Task: estimate the PBEsol on HSE06 geometries result for a Si vacancy defect next to an O substitutional on C in 4H-SiC (4H polytype, charge 0, spin 1, on the hexagonal site of C and the quasi-cubic site of Si, about Cs symmetry, nucleus: C with 4 Si at 1.88 to 1.90 Å, 2.95 Å from the atom with the most spin, mean of 2 alike).
Answer: A<sub>iso</sub>(¹³C) 6.69 MHz, anisotropic ¹³C HFC A<sub>aniso</sub> (A∥ = A<sub>iso</sub> + 2A_aniso) 1.93 MHz and Voronoi atomic spin population ρ 0.037 electrons

Task: estimate the PBEsol on HSE06 geometries result for F at a substitutional site in C (Fd-3m) (charge -2, spin 1/2, about Cs symmetry, nucleus: C with 4 C at 1.52 to 1.55 Å, 2.31 Å from the atom with the most spin).
Answer: A<sub>iso</sub>(¹³C) 38.5 MHz, anisotropic ¹³C HFC A<sub>aniso</sub> (A∥ = A<sub>iso</sub> + 2A_aniso) 3.28 MHz and Voronoi atomic spin population ρ 0.031 electrons